When the reaction MoO2Cl2* + SiH3* → MoO2Cl* + SiH3Cl* on Mo/Si-terminated tetragonal MoSi2(110) is calculated with r²SCAN+rVV10//rev-vdW-DF2 (remark: this method puts whole depositions too far uphill), the ΔE of reaction with adsorbates at infinite separation is 0.24 eV.
When the reaction Ir(CH2CHCH2)(CO)3* + H* → Ir(CO)3* + CH3CHCH2* on Al/Ir-terminated IrAl(110) is calculated with r²SCAN+rVV10//rev-vdW-DF2 (remark: this method puts whole depositions too far uphill), the ΔE of reaction with adsorbates at infinite separation is -0.17 eV.